Simulation summary

According to r²SCAN+rVV10, a Ni atom (in H3N2Ni; bonded to 2 N, and to 2 O of the surface) of the adsorbed product of the step O-Ni(acac)* + N2H4 → O-Ni(NHNH2)* + Hacac (earlier: Ni(acac)2 binds at O-H and loses acac as Hacac) on α-cristobalite SiO2(101) with 4.9 single silanols per nm² (coverage 0.61 per nm²) (remark: the product may have lower forms) has a shortest bond length Ni-N of 1.81 Å, a longest bond length Ni-N of 1.86 Å, a shortest bond length Ni-O (to the surface) of 1.83 Å, a longest bond length Ni-O (to the surface) of 1.99 Å and a height above the adsorbate-free surface's top heavy atom of 0.7 Å.